Q: What does PBE+U give for Cd2MnO3 [Immm, #71]?
A: The E_form is -1.5 eV per atom.

Task: estimate the DFT-r2SCAN result for WMoO6 [P4/mmm, #123].
Answer: E_form -2.1 eV per atom

Q: What does DFT (LDA) give for WMoP2Br2 [P-6m2, #187] (remark: doubtful: it includes the strain energy of another functional's geometry)?
A: The E_form is -0.2 eV per atom.

Q: What does PBE+U give for AgNiF4 [P2_1/c, #14]?
A: The E_form is -1.9 eV per atom.

Q: What does rev-vdW-DF2 give for WSeS [P-3m1]?
A: The E_form is -0.7 eV per atom.

Task: estimate the DFT-PBE result for Nb2SeC [Imm2, #44] (remark: doubtful: it includes the strain energy of another functional's geometry).
Answer: E_form -0.4 eV per atom

Task: estimate the rVV10 result for Sn5Ge3O8 [Cm, #8].
Answer: E_form -1.3 eV per atom

Q: What does DFT-PBE give for TmNiB2 [Pnma]?
A: The E_form is -0.5 eV per atom.

Task: estimate the revPBE+D3(BJ) result for SrMg2F6 [P-3m1].
Answer: E_form -3.5 eV per atom

Q: What does DFT-r2SCAN give for Na2BiNbO6 [R3, #146] (remark: doubtful: it includes the strain energy of another functional's geometry)?
A: The E_form is -2.0 eV per atom.

Q: What does PBE+U give for Na2Cr3TaO8 [R-3m]?
A: The E_form is -2.5 eV per atom.

Task: estimate the rVV10 result for B2Al4N3Sb3 [P3m1].
Answer: E_form 0.0 eV per atom